First-principles data

Formula & Symmetry & System & Theory & Remark & Result & expt. \\
\hline
Ni3Fe2Mn & Amm2 & - & MEAM (force field) & - & bulk modulus 170 GPa & - \\
CuPt-ordered In2PAs(11-20) surface & R3m & t_film = 4.2 Å & WC & doubtful: it includes the strain energy of another functional's geometry & specific surface energy 0.52 J m-2 & - \\
GaCuSrSi2 & I-4m2 & neutral antisite copper on the silicon sublattice, 25-atom host supercell & r2SCAN+D4 & - & DOS near EF (about ±0.4 eV) 0.225 states/eV per atom & - \\
Ti3TaRu2 & P4/mmm & neutral Ti vacancy (8-fold site), 24-atom cell & PBEsol & - & DOS near EF (about ±0.4 eV) 0.793 states/eV per atom & - \\
SiO2 & P-1 & - & MS0 & - & calculated widest band gap in the vicinity of the Fermi level 6.600 eV; calculated energy separation between the highest filled and lowest empty states 6.600 eV & SiO2 (phase not stated): band gap 9.0 eV (300 K) \\
TaMnTe2 & P21/c & - & PBEsol+DMFT & - & max. long-lived d moment (PM state) 1.186 Bohr magnetons; largest instantaneous d-shell magnetic moment 2.317 Bohr magnetons; quasiparticle mass renormalisation 2.068 & - \\
Zn2Sn2SrBaSb4 & Cm & - & PBEsol & - & E_f -0.43 eV per atom & - \\
B4P2AsSb & Cm & - & PBEsol & doubtful & electron effective mass 0.30 m_e & - \\
NiB & Pnma & - & r2SCAN & - & volumetric mass density 7.285 g cm⁻³; avg. NN distance rNN 1.947 Å; lattice parameter a 5.453 Å; unit cell dimension b 2.957 Å; lattice parameter c 3.930 Å; average distance d_avg from Ni to the 7 nearest atoms 2.141 Å & NiB (CrB type, Cmcm): density 7.13 g/cm³ \\
AuAgCl4 & - & neutral chlorine vacancy defect (1-fold site) in a sheet, 36-atom host supercell & r2SCAN & - & CBM depth below vacuum 6.18 eV & - \\
Ti3Cu4Al2 & P-3m1 & (11-20) surface, 8.5 Å film & SevenNet-l3i5 (machine-learned potential) & - & specific surface energy 1.49 J m-2 & - \\
B20 NiSi & - & cobalt on the nickel site, 12.5% Co doping & HSE06 & - & DOS near EF (about ±0.4 eV) 0.206 states/eV per atom & - \\
Ga3Pd2RhMg3 & P-62m & cadmium on the magnesium site, on 1 of 9 sublattice sites & TM & - & DOS near EF (about ±0.4 eV) 0.410 states/eV per atom & - \\
GaCa2GeAs & P21/m & - & PBEsol & doubtful: it relaxed to a cell whose proportions differ from the given one's by over 8% & DOS near EF (about ±0.4 eV) 0.156 states/eV per atom & - \\
In6Rh & P4/mmm & zinc on the indium site (site 1 of 3), 8.33% Zn doping & BLYP & - & DOS near EF (about ±0.4 eV) 0.396 states/eV per atom & - \\
GaTiHfC & P-3m1 & boron on the carbon site (next to 6 Ti), on 1 of 8 sublattice sites & HSE06 & - & DOS near EF (about ±0.4 eV) 0.288 states/eV per atom & - \\